First-principles data

Compound & Case & Theory & Remark & Result \\
\hline
bare Pd(111) & As atom (bonded to 3 Pd of the surface) of reacted AsH3 (split into As (on Pd) and 3 × H (on Pd)), coverage 0.95 per nm² & PBEsol ΔSCF on r²SCAN+rVV10 geometries & its lab check passed, but had no case like this; its calibration, in a metal, may not carry over; other products may be lower & As 3d5/2 BE (vs. E$_F$, one-point calibration to experiment) 40.91 eV \\
pristine In$_{0.5}$Ga$_{0.5}$As(110) & surface As atom (bonded to 2 Ga and In, and to Hf of the adsorbate; 0.5 Å below the adsorbate-free surface's top heavy atom) beside intact adsorbed HfCl4, 0.69 nm⁻² coverage & PBEsol ΔSCF on r²SCAN+rVV10 geometries & its lab check passed, but had no case like this; the alloy is an ordered stand-in; its calibration, in a metal, may not carry over & BE(As 3d5/2) relative to E$_{vac}$ of the surface prior to adsorption (single-line experimental calibration) 45.76 eV \\